compound; system; functional; remark; common logarithm of the reaction rate in s⁻¹ per open site under 1 Torr of reactant gas at 100 °C; common logarithm of the reaction rate in s⁻¹ per open site under 1 Torr of reactant gas at 200 °C; common logarithm of the reaction rate in s⁻¹ per open site under 1 Torr of reactant gas at 300 °C; common logarithm of the reaction rate in s⁻¹ per open site under 1 Torr of reactant gas at 400 °C; common logarithm of the rate coefficient in s⁻¹ for reaction from the adsorbed state at T = 100 °C; common logarithm of the rate coefficient in s⁻¹ for reaction from the adsorbed state at T = 200 °C
hydroxylated α-cristobalite SiO2(101) (single silanols, 4.9 OH/nm²); "reaction O-SiH2(SiH3)* + NH3 → O-SiH2(NH2)* + SiH4 (co-reactant's ligand exchange; following O-H* + Si3H8 → O-SiH2(SiH3)* + SiH4; the grafted Si is bonded to one O of the surface), A_cell = 1.63 nm²"; transition-state theory on HSE06-D3(BJ)//r2SCAN+rVV10 with a CCSD(T) cluster correction; "r2SCAN+rVV10 missed its lab check on barriers; a higher saddle may lie on the way"; -12.3; -9.3; -7.4; -6.0; -11.4; -6.5